Within DD-PBE0 on HSE06 geometries, the Al–In complex (AlHf–InHf) in m-hafnia (charge -1, spin 1/2, about C1 symmetry, nucleus: Hf with 7 O at 2.07 to 2.21 Å, 3.13 Å from the atom with the most spin) (remark: this charge is never the stable one) is found to have an atomic spin population (Voronoi partitioning) of -0.004 electrons.
Within PBEsol on HSE06 geometries, Si-site B neighboring Si-site vanadium in 4H-silicon carbide (4H polytype, charge -1, spin 1/2, on the hexagonal site of Si and the quasi-cubic site of Si, about C1 symmetry, nucleus: Si with 4 C at 1.85 to 1.89 Å, 3.11 Å from the atom with the most spin) is found to have an atomic spin population (Voronoi partitioning) of 0.014 electrons.
Within HSE, Si on Hf's site next to a vacancy of O in HfZrO4 [Pc] (polar orthorhombic phase, Hf and Zr in alternate (001) planes, charge +1, spin 1/2, on the O site with 2 Hf and 2 Zr at a mean 2.19 Å, about C1 symmetry, nucleus: Zr with 6 O at 2.04 to 2.26 Å, 3.49 Å from the atom with the most spin) (remark: this charge is never the stable one) is found to have an atomic spin population (Voronoi partitioning) of 0.233 electrons, a s-orbital spin population in the atom's PAW sphere of 0.018 electrons, a site-projected net spin of p character (PAW sphere) of 0.007 electrons, an atomic d spin population ρ_d (PAW sphere) of 0.091 electrons and a f-orbital spin population in the atom's PAW sphere of 0.001 electrons.
The Ca–N complex (CaY–NO) in cubic yttria (charge -1, spin 1/2, on the Y site with 6 O at a mean 2.28 Å, about C1 symmetry, nucleus: Y with 1 N at 2.27 Å and 5 O at 2.27 to 2.33 Å, 2.27 Å from the atom with the most spin) was studied in DD-PBE0 on HSE06 geometries, where its atomic spin population (Voronoi partitioning) equals -0.005 electrons.
Within r2SCAN on HSE06 geometries, Si-site Cr (CrSi) in zinc-blende SiGe [F-43m, cubic] (an ordered alloy, charge 0, spin 1, about Td symmetry, nucleus: Cr with 4 Ge at 2.48 Å, part of the defect and with the most spin) (remark: may be spin-contaminated) is found to have an atomic spin population (Voronoi partitioning) of 3.265 electrons.
Al on Ti's site next to F on O's site in anatase TiO2 [I41/amd] (charge +1, spin 1/2, about C1 symmetry, nucleus: Al with 5 O at 1.84 to 1.94 Å and 1 F at 1.90 Å, part of the defect, 1.94 Å from the atom with the most spin) was studied in r2SCAN on HSE06 geometries (remark: a lower, rearranged state exists), where its atomic spin population (Voronoi partitioning) equals -0.006 electrons.
Within HSE, the Sn–vacancy complex (SnGa–VGa) in ZB gallium arsenide (charge 0, spin 1, about Cs symmetry, nucleus: Ga with 4 As at 2.44 to 2.47 Å, 4.58 Å from the atom with the most spin, mean of 2 alike) (remark: probably depends on the cell's size) is found to have an atomic spin population (Voronoi partitioning) of 0.008 electrons, a s-orbital spin population in the atom's PAW sphere of -0.003 electrons, a site-projected net spin of p character (PAW sphere) of 0.001 electrons and an atomic d spin population ρ_d (PAW sphere) of 0.006 electrons.
The Hf–Hf complex (HfLa–HfLa) in hexagonal lanthana [P-3m1, trigonal] (charge -1, spin 1/2, about C1 symmetry, nucleus: Hf with 6 O at 2.10 to 2.17 Å, part of the defect, 3.79 Å from the atom with the most spin) was studied in HSE (remark: this charge is never the stable one; the cell is far too small for this state), where its atomic spin population (Voronoi partitioning) equals 0.003 electrons and its atomic d spin population ρ_d (PAW sphere) equals 0.002 electrons.